Computed values

r2SCAN gives interstitial O at the Σ5 (210)[001] symmetric tilt grain boundary in rock-salt TiN (solute at its minimum-energy site, area per solute 0.80 nm²) a solute-to-nearest-Ti distance for the O solute of 1.78 Å, a net Bader charge of the O solute of -1.15 e and an atomic volume of the O solute (Voronoi) of 14.1 Å^3.